{"formula": "Ir2Pd3", "sg": "Immm", "xc": "PBEsol", "first-shell Ir bond distance (max.) [Å]": 2.755}
{"formula": "Fe1 Ir1 Ni2", "sg": "Pmm2", "case": "uniaxial strain ε = +1% along [010]", "xc": "PBE", "first-shell Ir bond distance (max.) [Å]": 2.670, "mean transverse normal strain [%]": -0.361}
{"formula": "Co5 Ir3", "sg": "Fmm2", "case": "-3.6% equibiaxial strain in (100)", "xc": "PBEsol", "first-shell Ir bond distance (max.) [Å]": 2.683, "(100) out-of-plane strain [%]": 3.191}